First-principles data

crystal & system & method & remark & result \\
\hline
hydrogen-terminated silicon (110) with one hydrogen atom on each outermost silicon atom & surface Si atom (bonded to 3 Si, and to O of the adsorbate; level with the adsorbate-free surface's top heavy atom) beside reacted MoO2Cl2 (turned into Cl2HMoO2 (with H from the slab, on Si)), coverage 0.80 per nm² & HSE06 ΔSCF on r²SCAN+rVV10 geometries & its lab check passed, but had no case like this; other products may be lower & Si 2p3/2 binding energy (referenced to the vacuum level of the adsorbate-free surface, calibrated to one measured line) 104.91 eV; binding energy offset of the silicon 2p3/2 photoemission peak from the substrate's own peak 0.96 eV \\
bare NiSi(010), in the setting Pnma, whose b is the shortest axis & Si atom (in SiH3; bonded to 3 H, and to 2 Ni and Si of the surface) of reacted SiH3Cl (split into SiH3 (on Ni and Si) and Cl (on Si)), coverage 0.89 per nm² & r²SCAN ΔSCF on r²SCAN+rVV10 geometries & its lab check passed, but had no case like this; the thin slab distorts; the surface is metastable, as it has a lower form; other products may be lower & Si 2p3/2 core-level binding energy relative to E_F (calibrated against one experimental peak) 100.11 eV; binding energy offset of the silicon 2p3/2 photoemission peak from the substrate's own peak 0.54 eV; initial-state contribution to the Si 2p3/2 core-level shift relative to the substrate peak 0.13 eV; final-state relaxation term in BE(Si 2p3/2) − BE(substrate Si 2p3/2) 0.41 eV \\
a-Si₃N₄ with 4.3 NH₂ sites and 4.3 NH sites per nm² of surface & surface Si atom (bonded to 3 N, and to F of the adsorbate; 1.8 Å below the adsorbate-free surface's top heavy atom; Si-N 1.73 to 1.76 Å, Si-adsorbate F 1.61 Å) beside reacted F2 (split into 2 × F (on Si)), coverage 0.86 per nm² & HSE06 ΔSCF on r²SCAN+rVV10 geometries & its lab check passed, but had no case like this; one small patch, and a learned potential made the glass; the surface is metastable, as it has a lower form; other products may be lower & Si 2p3/2 binding energy (referenced to the vacuum level of the adsorbate-free surface, calibrated to one measured line) 105.96 eV; binding energy offset of the silicon 2p3/2 photoemission peak from the substrate's own peak 0.69 eV \\
SiO₂ (amorphous, 4.1 surface OH per nm²) & Si atom (in H8NSi3; bonded to 2 H and N, and to O of the surface) of the adsorbed product of the step O-H* + SiH3(NSi2H6) → O-SiH2(NSi2H6)* + H2, coverage 0.69 per nm² & r²SCAN ΔSCF on r²SCAN+rVV10 geometries & its lab check passed, but had no case like this; one small patch, and a learned potential made the glass; the surface is metastable, as it has a lower form; the product may have lower forms & Si 2p3/2 binding energy (referenced to the vacuum level of the adsorbate-free surface, calibrated to one measured line) 107.50 eV; binding energy offset of the silicon 2p3/2 photoemission peak from the substrate's own peak -1.36 eV; initial-state contribution to the Si 2p3/2 core-level shift relative to the substrate peak -1.29 eV; final-state relaxation term in BE(Si 2p3/2) − BE(substrate Si 2p3/2) -0.07 eV \\
gaseous silicon tetrafluoride (SiF4) & Si atom (bonded to 4 F), isolated molecule & PBEsol ΔSCF on r²SCAN+rVV10 geometries & - & binding energy E_b of the silicon 2p3/2 level with respect to the vacuum level on a scale anchored to one measured peak 111.59 eV; silicon 2p3/2 core-electron binding energy shift (ΔCEBE) from Si bonded to 4 H in gaseous SiH₄ 4.49 eV \\
H-terminated Si₀.₅Ge₀.₅(100)-(2×1) (one H per dimer atom) & surface Si atom (bonded to H and 3 Ge; level with the surface's top heavy atom) & r²SCAN ΔSCF on r²SCAN+rVV10 geometries & one random arrangement of the alloy & binding energy E_b of the silicon 2p3/2 level with respect to the vacuum level on a scale anchored to one measured peak 104.17 eV; binding energy offset of the silicon 2p3/2 photoemission peak from the substrate's own peak 0.21 eV; initial-state contribution to the Si 2p3/2 core-level shift relative to the substrate peak 0.01 eV; final-state relaxation term in BE(Si 2p3/2) − BE(substrate Si 2p3/2) 0.20 eV \\
clean α-Al₂O₃(0001) surface & Si atom (bonded to 3 O of the surface) of reacted SiH2 (split into Si (on O) and 2 × H (on Al)), coverage 0.73 per nm² & PBEsol ΔSCF on r²SCAN+rVV10 geometries & its lab check passed, but had no case like this; other products may be lower & Si 2p3/2 binding energy (referenced to the vacuum level of the adsorbate-free surface, calibrated to one measured line) 106.36 eV \\
clean C54-TiSi₂(001) & surface Si atom (bonded to H, 2 Si and 4 Ti; level with the adsorbate-free surface's top heavy atom) beside adsorbed atomic H, coverage 0.64 per nm² & RPBE ΔSCF on r²SCAN+rVV10 geometries & its lab check passed, but had no case like this; the thin slab distorts; the surface is metastable, as it has a lower form & Si 2p3/2 core-level binding energy relative to E_F (calibrated against one experimental peak) 99.55 eV; binding energy offset of the silicon 2p3/2 photoemission peak from the substrate's own peak 0.47 eV \\
clean Si-Co-Si trilayer-terminated CoSi₂(111) & surface Si atom (bonded to 2 Co and 2 Si, and to N of the adsorbate; level with the adsorbate-free surface's top heavy atom; one of 2 alike) beside intact adsorbed NH, coverage 0.91 per nm² & r²SCAN ΔSCF on r²SCAN+rVV10 geometries & its lab check passed, but had no case like this; a bond of the surface opens & Si 2p3/2 core-level binding energy relative to E_F (calibrated against one experimental peak) 99.40 eV; binding energy offset of the silicon 2p3/2 photoemission peak from the substrate's own peak 0.01 eV; initial-state contribution to the Si 2p3/2 core-level shift relative to the substrate peak 0.24 eV; final-state relaxation term in BE(Si 2p3/2) − BE(substrate Si 2p3/2) -0.23 eV \\
HfO₂(-111) (monoclinic, hydroxylated, 2.3 terminal OH nm⁻² + 2.3 bridging OH nm⁻²) & Si atom (bonded to N and 3 C; one of 2 alike) of intact adsorbed SiMe3(NHSiMe3), coverage 0.76 per nm² & HSE06 ΔSCF on r²SCAN+rVV10 geometries & its lab check passed, but had no case like this & Si 2p3/2 binding energy (referenced to the vacuum level of the adsorbate-free surface, calibrated to one measured line) 105.88 eV \\
uncovered (111) face of iridium & Si atom (in C3H9Si; bonded to 3 C, and to Ir of the surface) of reacted SiHMe3 (split into C3H9Si (on Ir) and H (on Ir)), coverage 0.98 per nm² & PBEsol ΔSCF on r²SCAN+rVV10 geometries & its lab check passed, but had no case like this; other products may be lower & Si 2p3/2 core-level binding energy relative to E_F (calibrated against one experimental peak) 99.04 eV \\